Simulation summary

1. amorphous In-Ga-Zn oxide (In:Ga:Zn = 1:4:1), O atom (bonded to 3 Ga; 3.43 Å from the defect) at interstitial H (charge +1; as a hydroxyl; nearest metals Ga at 2.4 Å, Ga at 2.4 Å, Ga at 2.8 Å, Zn at 3.0 Å and Ga at 3.1 Å): HSE06 on r2SCAN geometries (remark: such values missed their lab check; a learned potential made the glass) ¹⁷O quadrupolar coupling constant C_Q 6.35 MHz
2. amorphous oxide with a metal composition of In:Ga:Zn = 2:3:1, O atom (of a hydroxyl; neighbours In at 2.23 Å (which has 4 O), In at 2.28 Å (6 O), In at 2.40 Å (6 O); H at 0.978 Å; 0.98 Å from the defect) at an O vacancy holding two H (charge +2; as one H on metal and a hydroxyl; the missing O was bonded to 2 In and 1 Ga; nearest metals Ga at 1.8 Å, In at 2.1 Å, In at 2.5 Å, Ga at 2.9 Å and Zn at 3.1 Å): LAK on r2SCAN geometries (remark: such values missed their lab check; a learned potential made the glass) ¹⁷O quadrupolar coupling constant C_Q -5.19 MHz, asymmetry parameter of the nuclear quadrupole interaction 0.37
3. cobalt disilicide (Fm$\bar{3}$m, cubic), CaF2 prototype, tensile axis ∥ [211], all other σ$_{ij}$ = 0: DFT (r2SCAN) (remark: past the first instability in r2SCAN) true tensile stress σ at ε = 10% 16.0 GPa, true tensile stress σ at ε = 11.2% 17.1 GPa, true tensile stress σ at ε = 11.9% 17.4 GPa, true tensile stress σ at ε = 12.5% 17.6 GPa, true tensile stress σ at ε = 13.8% 19.9 GPa, true tensile stress σ at ε = 15% 22.3 GPa
4. TiAl3 (I4/mmm), D022 structure, in tension along [100], other stresses relaxed: DFT (r2SCAN) true tensile stress σ at ε = 13.1% 17.8 GPa, true tensile stress σ at ε = 13.8% 9.82 GPa, true tensile stress σ at ε = 15% 6.90 GPa